Computed values

Formula & Case & Method & Remark & ¹⁷O C_Q [MHz] \\
\hline
amorphous InGaZnO4 of low density (5.53 g/cm³) & O atom (bonded to 1 In, 1 Ga and 2 Zn at 1.86 to 2.29 Å), defect-free, quenched sample 5 & HSE06 on r2SCAN geometries & such values missed their lab check; a learned potential made the glass & -3.24 \\